1. α-cristobalite SiO2(101) with 4.9 single silanols per nm², band of the antisymmetric deformation of CH3 bonded to C (4 modes per cell) at the reacting site after the step O-H* + Hf(MeCp)2Me(OMe) → O-Hf(MeCp)2Me* + MeOH, 1.6 nm² cell: PBEsol (remark: such values missed their lab check in r2SCAN+rVV10; the product may have lower forms) ω_harm (intensity-weighted mean) 1426 1/cm